## BaCu₂Ga₂ [C2/c]
r²SCAN results
unscreened Drude plasma frequency ħω_p: 2.96 eV
minimum unscreened plasma energy over polarizations: 2.60 eV
energy of the lowest-lying plasmon: 11.07 eV
−ε_1/ε_2 at 633 nm: 0.13
solar-weighted absorptance of an optically thick sample: 44 %
visible light transmission (VLT) through a 10 nm film: 30 %

## Ca₂Rh₅Ga₂Si [P4/mbm]
r²SCAN results
unscreened Drude plasma frequency ħω_p: 2.77 eV
minimum unscreened plasma energy over polarizations: 2.52 eV
energy of the lowest-lying plasmon: 14.16 eV
solar-weighted absorptance of an optically thick sample: 48 %
visible light transmission (VLT) through a 10 nm film: 28 %
spectral width of the indefinite-permittivity range: 0.00 eV

## Sc₃MgPt₄ [P4/mmm]
r²SCAN results
unscreened Drude plasma frequency ħω_p: 6.90 eV
energy of the lowest-lying plasmon: 11.88 eV
−ε_1/ε_2 at 633 nm: 1.5
solar-weighted absorptance of an optically thick sample: 29 %
visible light transmission (VLT) through a 10 nm film: 57 %
spectral width of the indefinite-permittivity range: 0.00 eV

## CaZrAs [I4/mmm]
r²SCAN results
unscreened Drude plasma frequency ħω_p: 3.44 eV
minimum unscreened plasma energy over polarizations: 1.65 eV
energy of the lowest-lying plasmon: 15.31 eV
solar-weighted absorptance of an optically thick sample: 53 %
visible light transmission (VLT) through a 10 nm film: 49 %
spectral width of the indefinite-permittivity range: 0.42 eV

## Y₃HfAl₈ [R3m]
r²SCAN results
unscreened Drude plasma frequency ħω_p: 3.06 eV
minimum unscreened plasma energy over polarizations: 2.62 eV
energy of the lowest-lying plasmon: 14.97 eV
solar-weighted absorptance of an optically thick sample: 41 %
visible light transmission (VLT) through a 10 nm film: 14 %
spectral width of the indefinite-permittivity range: 0.00 eV

## La6As5Se [C2/m]
r2SCAN+rVV10 results
unscreened Drude plasma frequency ħω_p: 2.86 eV
energy of the lowest-lying plasmon: 0.87 eV
photon-energy span of the clear window above the plasmon: 0.46 eV
solar-weighted absorptance of an optically thick sample: 67 %
visible light transmission (VLT) through a 10 nm film: 47 %
spectral width of the indefinite-permittivity range: 0.00 eV

## NbFeNiAl [F4̄3m]
r²SCAN results
unscreened Drude plasma frequency ħω_p: 1.75 eV
energy of the lowest-lying plasmon: 16.53 eV
interband absorption edge: 0.43 eV
solar-weighted absorptance of an optically thick sample: 45 %
visible light transmission (VLT) through a 10 nm film: 18 %
mean imaginary part of the interband dielectric function from 800 to 2500 nm: 26

## Zr₂CuP [Amm2]
r²SCAN results
unscreened Drude plasma frequency ħω_p: 3.90 eV
minimum unscreened plasma energy over polarizations: 3.05 eV
energy of the lowest-lying plasmon: 17.67 eV
solar-weighted absorptance of an optically thick sample: 51 %
visible light transmission (VLT) through a 10 nm film: 26 %
spectral width of the indefinite-permittivity range: 0.00 eV

## Zr₂InSb₃ [P4̄m2]
r²SCAN results
unscreened Drude plasma frequency ħω_p: 3.72 eV
minimum unscreened plasma energy over polarizations: 1.88 eV
energy of the lowest-lying plasmon: 16.02 eV
solar-weighted absorptance of an optically thick sample: 50 %
visible light transmission (VLT) through a 10 nm film: 24 %
spectral width of the indefinite-permittivity range: 0.00 eV

## Zr₂Ni₂Ge [P4/mbm]
r²SCAN results
unscreened Drude plasma frequency ħω_p: 3.90 eV
minimum unscreened plasma energy over polarizations: 2.67 eV
energy of the lowest-lying plasmon: 17.06 eV
solar-weighted absorptance of an optically thick sample: 41 %
visible light transmission (VLT) through a 10 nm film: 18 %
spectral width of the indefinite-permittivity range: 0.00 eV

## Ag3In [Pmm2]
r²SCAN results
unscreened Drude plasma frequency ħω_p: 7.91 eV
minimum unscreened plasma energy over polarizations: 7.25 eV
−ε_1/ε_2 at 633 nm: 1.6
solar-weighted absorptance of an optically thick sample: 20 %
visible light transmission (VLT) through a 10 nm film: 29 %
spectral width of the indefinite-permittivity range: 0.00 eV

## CaMgAu4Sn2 [R-3m]
r²SCAN results
unscreened Drude plasma frequency ħω_p: 5.09 eV
minimum unscreened plasma energy over polarizations: 4.69 eV
energy of the lowest-lying plasmon: 12.10 eV
−ε_1/ε_2 at 633 nm: 0.62
solar-weighted absorptance of an optically thick sample: 29 %
visible light transmission (VLT) through a 10 nm film: 23 %

## Sc₂ZrPd₄Si₄ [Immm]
r²SCAN results
unscreened Drude plasma frequency ħω_p: 3.01 eV
minimum unscreened plasma energy over polarizations: 2.47 eV
energy of the lowest-lying plasmon: 17.70 eV
solar-weighted absorptance of an optically thick sample: 48 %
visible light transmission (VLT) through a 10 nm film: 26 %
spectral width of the indefinite-permittivity range: 0.00 eV

## Zr2NbZn6 [P6/mmm]
r²SCAN results
unscreened Drude plasma frequency ħω_p: 3.44 eV
minimum unscreened plasma energy over polarizations: 2.90 eV
energy of the lowest-lying plasmon: 15.77 eV
solar-weighted absorptance of an optically thick sample: 47 %
visible light transmission (VLT) through a 10 nm film: 26 %
spectral width of the indefinite-permittivity range: 0.00 eV

## Sc₂Hf₅Zr₅ [C2/m]
r²SCAN results
unscreened Drude plasma frequency ħω_p: 3.69 eV
minimum unscreened plasma energy over polarizations: 3.38 eV
energy of the lowest-lying plasmon: 16.15 eV
−ε_1/ε_2 at 633 nm: 0.36
solar-weighted absorptance of an optically thick sample: 38 %
visible light transmission (VLT) through a 10 nm film: 30 %

## RhNb₃Se₆ [P6₃22]
r²SCAN results
unscreened Drude plasma frequency ħω_p: 1.36 eV
minimum unscreened plasma energy over polarizations: 1.26 eV
energy of the lowest-lying plasmon: 21.45 eV
solar-weighted absorptance of an optically thick sample: 58 %
visible light transmission (VLT) through a 10 nm film: 36 %
spectral width of the indefinite-permittivity range: 0.00 eV

## Ta₂AuC [P6₃/mmc]
r²SCAN results
unscreened Drude plasma frequency ħω_p: 5.45 eV
minimum unscreened plasma energy over polarizations: 5.10 eV
energy of the lowest-lying plasmon: 18.27 eV
−ε_1/ε_2 at 633 nm: 0.00
solar-weighted absorptance of an optically thick sample: 44 %
visible light transmission (VLT) through a 10 nm film: 27 %

## Rh5CuIn4 [P4/mmm]
r²SCAN results
unscreened Drude plasma frequency ħω_p: 3.82 eV
minimum unscreened plasma energy over polarizations: 3.04 eV
energy of the lowest-lying plasmon: 12.66 eV
−ε_1/ε_2 at 633 nm: 0.10
solar-weighted absorptance of an optically thick sample: 43 %
visible light transmission (VLT) through a 10 nm film: 27 %

## CaMgIr [P-62m]
r²SCAN results
unscreened Drude plasma frequency ħω_p: 3.09 eV
minimum unscreened plasma energy over polarizations: 2.97 eV
energy of the lowest-lying plasmon: 8.59 eV
−ε_1/ε_2 at 633 nm: 0.30
solar-weighted absorptance of an optically thick sample: 42 %
visible light transmission (VLT) through a 10 nm film: 29 %

## V2WMo5 [I4/mmm]
r²SCAN results
unscreened Drude plasma frequency ħω_p: 6.93 eV
energy of the lowest-lying plasmon: 11.03 eV
−ε_1/ε_2 at 633 nm: 0.09
solar-weighted absorptance of an optically thick sample: 34 %
visible light transmission (VLT) through a 10 nm film: 16 %
spectral width of the indefinite-permittivity range: 0.00 eV

## La₂MgNi₂ [Immm]
r²SCAN results
unscreened Drude plasma frequency ħω_p: 3.24 eV
minimum unscreened plasma energy over polarizations: 2.89 eV
energy of the lowest-lying plasmon: 11.61 eV
−ε_1/ε_2 at 633 nm: 0.17
solar-weighted absorptance of an optically thick sample: 39 %
visible light transmission (VLT) through a 10 nm film: 23 %

## Ni₅RhPt₄ [P4/mmm]
r²SCAN results
unscreened Drude plasma frequency ħω_p: 6.47 eV
minimum unscreened plasma energy over polarizations: 5.44 eV
energy of the lowest-lying plasmon: 22.82 eV
−ε_1/ε_2 at 633 nm: 0.72
solar-weighted absorptance of an optically thick sample: 26 %
visible light transmission (VLT) through a 10 nm film: 18 %

## SrMg₃Ga [P2₁/m]
r²SCAN results
unscreened Drude plasma frequency ħω_p: 3.49 eV
minimum unscreened plasma energy over polarizations: 2.92 eV
energy of the lowest-lying plasmon: 10.98 eV
−ε_1/ε_2 at 633 nm: 0.19
solar-weighted absorptance of an optically thick sample: 35 %
visible light transmission (VLT) through a 10 nm film: 18 %

## Zr₂Pt₂Au [P4/mbm]
r²SCAN results
unscreened Drude plasma frequency ħω_p: 4.28 eV
minimum unscreened plasma energy over polarizations: 3.70 eV
energy of the lowest-lying plasmon: 12.57 eV
solar-weighted absorptance of an optically thick sample: 44 %
visible light transmission (VLT) through a 10 nm film: 30 %
spectral width of the indefinite-permittivity range: 0.00 eV